| compound | space group | system | theory | result |
|---|---|---|---|---|
| Mn2Tm2O7 | Fd-3m, #227 | - | r2SCAN+U | cell volume per atom 10.7 Å³ per atom |
| NbTi5C5 | C2/m, #12 | - | DFT-r2SCAN | unscreened intraband plasma energy 3.34 eV; lowest bare plasma energy over all polarisations 3.21 eV; lowest-energy plasmon 22.55 eV; solar-weighted absorptance of an optically thick sample 48 %; daylight transmittance of a 10 nm film 29 %; bandwidth of hyperbolic dispersion 0.00 eV |
| AlPt2La2 | C2/c, #15 | - | DFT-r2SCAN | Re ε_r at 633 nm wavelength -6.9; imaginary permittivity ε″ at 633 nm 17 |
| Sn3CoSr | I4mm, #107 | - | DFT-r2SCAN | reflectance at a wavelength of 450 nm 49 %; reflectance at a wavelength of 550 nm 53 %; reflectance at a wavelength of 633 nm 60 %; reflectance at a wavelength of 650 nm 60 % |
| Co4CaO8 | C2/m, #12 | - | r2SCAN+U | 3d orbital population per Co atom (occupied states) 7.1; barycentre of the filled part of the Co 3d band referenced to the valence band edge E_v -2.61 eV; 2p orbital population per O atom (occupied states) 4.9; barycentre of the filled part of the O 2p band referenced to the valence band edge E_v -3.60 eV |
| C8H4Cl2S8 | C2/m, #12 | - | r2SCAN+rVV10 | mean Bader atomic volume of carbon 9.8 Å³; mean Bader atomic volume of hydrogen 5.2 Å³; mean Bader atomic volume of sulfur 21.3 Å³; mean Bader atomic volume of chlorine 31.4 Å³ |
| Rh2MnW | P4/mmm, #123 | - | DFT-r2SCAN | W magnetic moment -0.69 μB; Mn magnetic moment 3.36 μB; Rh magnetic moment 0.06 μB |
| La8NiGa2 | C2/m | - | DFT-r2SCAN | elastic stiffness constant C44 24.7 GPa; elastic stiffness constant C55 10.5 GPa; elastic stiffness constant C66 21.7 GPa; elastic stiffness constant C15 0.2 GPa; elastic stiffness constant C25 0.8 GPa; elastic stiffness constant C35 -6.9 GPa |
| Hg2CdBr6 | C2/m | - | r2SCAN+rVV10 | calculated minimum vertical gap between the valence and conduction bands 2.53 eV; calculated E_gap with SO coupling 2.40 eV |
| Na3WF7 | Cm | - | r2SCAN+U | magnetization M 0.18 Bohr magnetons per atom |
| Pd3Rh3Nb2 | Pmmm, #47 | - | DFT-r2SCAN | volume-normalised absorption cross-section of a small spherical particle in water over 400–700 nm 6.6 μm²/μm³; volume-normalised absorption cross-section of a small spherical particle in water over 700–1350 nm 2.2 μm²/μm³ |
| C11H8IN3O | P-1, #2 | - | r2SCAN + spin-orbit coupling | hole-band spin splitting 0.00 meV; VB spin-splitting coefficient α 0.00 eV Å; energy separation of the spin-split conduction bands 0.00 meV; spin-splitting parameter α of the conduction band 0.00 eV Å |
| TcAcO4F2 | P1, #1 | - | DFT-r2SCAN | mean Bader charge on actinium atoms 2.50 e; mean Bader charge on technetium atoms 2.63 e; mean Bader charge on oxygen atoms -0.87 e; mean Bader charge on fluorine atoms -0.83 e |
| MgCoAs2O7 | P21/c | - | r2SCAN+U | magnitude of e²qQ/h at the Co site 85.4 MHz; highest NQR transition frequency for Co 17.4 MHz |
| Rb2K2Hg2O | C2/m | - | DFT-r2SCAN | mean Bader atomic volume of rubidium 33.8 Å³; mean Bader atomic volume of potassium 27.0 Å³; mean Bader atomic volume of mercury 52.6 Å³; mean Bader atomic volume of oxygen 22.1 Å³ |
| TlScC2O6 | C2/c, #15 | - | DFT-r2SCAN | mean Bader charge on thallium atoms 0.84 e; mean Bader charge on scandium atoms 2.22 e; mean Bader charge on carbon atoms 2.40 e; mean Bader charge on oxygen atoms -1.31 e |
| BaZnF4 | Pnma | - | DFT-r2SCAN | bulk modulus 59 GPa |
| W2Ba3O9 | R-3m, #166 | - | DFT-r2SCAN | pressure coefficient of the band gap dE_g/dP 15.0 meV/GPa; calculated ∂E_g/∂(ln V) -1.62 eV; calculated volume deformation potential of the minimum direct band gap -1.79 eV; B 108 GPa |
| AlTe | R3m | - | r2SCAN+rVV10 | DOS effective mass m_d* of the conduction band 1.2 m₀; conduction band effective density of states N_c at 300 K 3.2e+19 per cm³; energy difference between the first and second conduction bands 0.61 eV; m_h* 0.41 m₀; hole DOS effective mass 0.72 m₀; 300 K effective density of valence-band states N_V 1.5e+19 per cm³ |
| BaYPd2Al4 | Amm2 | - | DFT-r2SCAN | interband contribution to ε_2 at 0.5 eV 75; interband contribution to ε_2 at 0.75 eV 37; interband contribution to ε_2 at 1 eV 24; interband contribution to ε_2 at 1.25 eV 24; interband contribution to ε_2 at 1.5 eV 16; interband contribution to ε_2 at 2 eV 17 |
| MnK6F8 | Fm-3m, #225 | - | r2SCAN+U | valence-band separation E_v1 − E_v2 within the VBM spin channel 0.00 eV; energy spacing ΔE between the α- and β-spin valence-band tops 2.92 eV |
| Tl2AcS8 | C2/m | - | r2SCAN+rVV10 | cell volume per atom 26.2 Å³ per atom |
| NiVB | Cmcm, #63 | - | DFT-r2SCAN | Fermi-level DOS projected onto V 3d orbitals (per eV per V atom) 0.98; Fermi-level DOS projected onto Ni 3d orbitals (per eV per Ni atom) 0.68; Fermi-level DOS projected onto B 2p orbitals (per eV per B atom) 0.062 |
| Co3Cs4F10 | P-1, #2 | - | r2SCAN+U | calculated minimum vertical gap between the valence and conduction bands 3.63 eV |
| UAc2TlS6 | R3, #146 | - | r2SCAN+rVV10 | energy above the convex hull 120 meV/atom; energy of cohesion 5.28 eV atom⁻¹; density 6.01 g/cm³; ΔE_f with SOC -1.824 eV atom⁻¹ |
| SnGe3Se4 | Pmn21 | - | r2SCAN+rVV10 | a-axis electron effective mass 0.32 m₀; electron effective mass along [010] 0.38 m₀; conduction-band effective mass along c 0.99 m₀ |
| BiIn2Au4 | C2/c, #15 | - | DFT-r2SCAN | magnitude of e²qQ/h at the Bi site 185 MHz; highest NQR transition frequency for Bi 28.9 MHz |
| Sn5TlBr12 | C2/m, #12 | - | r2SCAN+rVV10 | 4p orbital population per Br atom (occupied states) 5.3; Br 4p-band center vs. E_F (occupied states) -2.67 eV |
| Cu2LaSrSb2 | P-3m1, #164 | 121Sb nuclear gamma resonance (NGR) spectrum | r2SCAN+rVV10 | δ(Sb) relative to InSb 2.05 mm/s; quadrupole coupling eQV_zz at the Sb site 2.56 mm/s; zz component of the Sb electric-field-gradient tensor in its principal axis system -5.84 ×10²¹ V/m²; Sb-site field-gradient asymmetry parameter 0.00 |
| Ba3Ca2Sb4 | C2/m | - | DFT-HSE06 | calculated minimum vertical gap between the valence and conduction bands 0.22 eV; calculated E_gap with SO coupling 0.09 eV; calculated lowest direct energy gap with spin–orbit effects 0.16 eV |
| NiCa2AsN | P4/mmm, #123 | - | DFT-r2SCAN | interband contribution to ε_2 at 3 eV 7.7; interband contribution to ε_2 at 5 eV 6.6 |
| PdTi2ZrO | I4/mcm, #140 | - | DFT-r2SCAN | electronic DOS at the Fermi energy 0.59 per eV per atom |